* h-boron nitride [P6$_{3}$/mmc, hexagonal], substitutional Be on the B site adjacent to substitutional C on the B site, at the measured lattice, charge -1, spin 1/2, about Cs symmetry, nucleus: B with 3 N at 1.41 to 1.48 Å, 2.47 Å from the atom with the most spin: r2SCAN on HSE06 geometries (remark: in a test radical the isotropic part was over 25% off the all-electron value) a$_{iso}$(¹¹B) 12.0 MHz, dipolar hyperfine coupling T of ¹¹B (A∥ = a$_{iso}$ + 2T) 5.70 MHz